Calculated properties

formula & symmetry & system & functional & result \\
\hline
aluminium & Fm$\bar{3}$m & shear plane (111), shear direction [11$\bar{2}$], isotropic tension held at 2 GPa, remaining stresses relaxed, with the hydrostatically expanded crystal as the stress and strain reference & r²SCAN & change in volume when sheared to 1.4% strain 0.0 %; change in volume when sheared to 3.5% strain 0.1 %; change in volume when sheared to 7% strain 0.4 %; change in volume when sheared to 10.5% strain 0.8 %; change in volume when sheared to 14% strain 1.2 % \\
hafnium dioxide & P2$_{1}$/c & baddeleyite structure, a < b < c, β = 100°, (011)[100] shear, all other stress components relaxed & r²SCAN & change in volume when sheared to 11.8% strain -0.4 % \\